crystal & space group & case & theory & theoretical bandgap energy [eV] & lab value \\
\hline
LiAg4 & Immm & - & HSE06 & 0.00 & - \\
Y4GeBiSe2 & Imma & Imma order with 62% unlike pairs & r2SCAN & 0.00 & - \\
tetragonal RuMo2SiN2 & P4mm & - & r2SCAN & 0.00 & - \\
rhombohedral La2NiCdO6 & R3 & R3 order with 43% unlike pairs & PBEsol & 1.19 & - \\
Co4Pt5Cd & P4/mmm & - & HSE06 & 0.00 & - \\
LaIrSi & P213 & at 1 GPa & AM05 & 0.00 & LaIrSi (LaIrSi (ZrOS) type, P213) at ambient pressure: band gap 0 eV (a metal, no gap) \\
rhombohedral Au2NiSn & R3m & +3.6% shear strain between [1-100] and [0001] & PBEsol+DMFT & 0.00 & - \\
monoclinic SrAg2Te2 & C2/c & - & HISS & 2.13 & - \\
tetragonal NbCo2Al & P4/mmm & - & LDA (VWN)+SOC & 0.00 & - \\
trigonal RbKPb2As2 & P3m1 & - & r2SCAN & 0.56 & - \\
SrTiO3 & I4/m & - & HSE06 & 4.52 & SrTiO3 (Pm-3m): band gap 3.2 eV (bulk) \\
MgBe4SSe4 & R3m & +3% biaxial strain in the (10-10) plane & LAK & 2.74 & - \\
orthorhombic Cd4MgS4Te & Imm2 & - & r2SCAN & 1.10 & - \\
orthorhombic TaNbPd4 & Cmmm & -2% biaxial strain in the (001) plane & HSEsol & 0.00 & - \\
orthorhombic MnFeCo2Ni & Fmm2 & +2.4% biaxial strain in the (001) plane, other dimensions held & r2SCAN & 0.00 & - \\
Nb3GaN & Cmcm & - & HSEsol & 0.00 & - \\
cubic Co4CuSe8 & F-43m & - & HSE06 & 0.00 & - \\
tetragonal SrTiPb2O6 & P4mm & - & GW (G0W0 from PBE) & 1.29 & - \\
wurtzstannite Cu2HgGeS4 & - & - & HSE06 & 1.29 & band gap 1.6 eV (high-temperature orthorhombic) \\
orthorhombic Hf2ZrVN4 & Pmmm & at 6 GPa & HISS & 0.00 & - \\
monoclinic Ge2H4O2SSe & Pc & at 3 GPa & HSE06+D3 & 3.33 & - \\
tetragonal MnPt6In & P4/mmm & +1.8% shear strain between [110] and [001] & PBEsol+DMFT & 0.00 & - \\
triclinic Sc2Si4O11 & P-1 & at 6 GPa & HSE06+D3(BJ) & 5.85 & - \\
orthorhombic Sn3Si5 & Pmm2 & - & PBEsol & 0.00 & - \\